[DFT-HSE06] Fe4 Si3 Ti1 in P4/mmm, neutral Vac(Si) defect (site 3 of 3), pure-element reservoirs, 32-atom supercell (remark: doubtful: it includes the strain energy of another functional's geometry): energy of formation = 4.4 eV
[rMS-RPBEl] Al4 Ga2 N5 P1 in C2: average electron effective mass = 0.31 m_e
[DFT-r2SCAN] Au2 Ba1 Ca1 in P4/mmm, Hf(Ba) defect, 1 out of 8: lattice parameter a = 3.782 Å, lattice parameter c = 7.453 Å, ⟨dNN⟩ (dopant site, 14-fold coordination) = 3.303 Å, ΔV_atom/V_atom = -2.687 %
[DFT-HSE06] C2 Ge1 Ti4 Zn1 in P-6m2, B(C) defect, 1 out of 8: substitutional energy = 1.4 eV
[mBEEF] CrB-type YGe(110) surface, 3.9 Å slab: vacuum work function = 2.6 eV
[TM] TiCoGa2 in Cmcm, (001) surface, 6.2 Å film (remark: doubtful: it includes the strain energy of another functional's geometry): surface energy per unit area = 2.3 J/m²
[DFT-HSE06] Hf3 O12 Sr4 Zr1 in P-1, N(O) defect (site 6 of 6), 1 out of 24: computed maximum bandgap in the neighbourhood of the Fermi energy = 2.393 eV, computed ε(lowest unoccupied) − ε(highest occupied) = 2.322 eV, total magnetic moment per cell = 1 μB, largest local spin magnetic moment μ_spin = 0.707 μB
[DFT-HSE06] Mg1 Te4 Y2(001) surface in C2/m, 13.1 Å slab: surface energy per unit area = 1.0 J/m²
[DFT (LDA)] HfTaC2 in R-3m: electronic DOS in a window of about ±0.4 eV centered on the Fermi energy = 0.275 states/eV per atom
[PET-MAD-S 1.6 (machine-learned potential)] As2 Sb2 Se1 Te2 in P21/m (remark: doubtful: it includes the strain energy of another functional's geometry): mixing energy relative to As2Sb2Te3 and As2Sb2Se3 in the R-3m structure = 12.80 meV/atom
[DFT-PBEsol] Ca1 Co1 P2 Rh1(100) surface in I-4m2, 5.8 Å slab: vacuum work function = 4.2 eV
[BLYP] As2 Ti1 Zr1(11-20) surface in R3m, 7.3 Å slab (remark: doubtful: it includes the strain energy of another functional's geometry): surface energy per unit area = 1.0 J/m²